Simulation summary

crystal; system; theory; remark; result
interstitial hydrogen near the SiO2/Si(110) heterointerface; 2.2 Å into the Si from interface 1, bonded to 2 Si at charge +1, bonded to 1 Si at charge -1; HISS; "one site in one model; a metastable level in HSE06; the same calculation in HSE06 missed its lab check"; ε(0/-1) − E_VBM, Si 0.93 eV
interstitial H near the interface of HfO2/SiO2 on Si(110); 0.1 Å into the amorphous SiO2 from interface 3, the second interface of SiO2 with HfO2, bonded to 1 O at charge +1, bonded to 2 Hf at charge -1; TASK; "one site in one model; one charge is only metastable; the same calculation in HSE06 missed its lab check"; "ε(+1/0) − E_VBM, Si 2.18 eV; ε(0/-1) − E_VBM, Si -0.68 eV"